Calculated properties

PBEsol predicts that ordered MnS0.5Te0.5 [R-3m, no. 166] (remark: not the ground state) has a magnetic moment of 2.08 μB/atom.
PBE predicts that Fe2Co3Cu3 [P4mm, no. 99] (+3.6% biaxial strain in the (001) plane) has a volume of 11.7 Å³/atom.
WC predicts that LiNiAl2 [Fm-3m] has a lowest optical phonon at the zone centre (negative if imaginary) of 217.1 cm⁻¹.
GFN1-xTB (tight binding) predicts that ordered In0.4Ga0.6N [C2, no. 5] (-1% uniaxial strain along [010]) has a volume of 14.3 Å³/atom.
PBE predicts that Ca2NiWO6 [I4/m] (on the lattice of Sr2NiWO6) has a magnetic moment of 0.20 μB/atom.
PET-OMAD-S (machine-learned potential) predicts that ordered CuTa0.5Nb0.5S3 [Pmc2_1, no. 26] has a formation energy of -0.81 eV/atom.
PBEsol predicts that ordered Hf0.5Zr0.5SiO4 [I-4m2, no. 119] (at 15 GPa) has a volume of 10.2 Å³/atom.
PBE predicts that ordered Sc0.25Al0.75N [Pm-3m, no. 221] (at 4 GPa) (remark: without LO-TO splitting) has a highest zone-center phonon of 704 cm-1.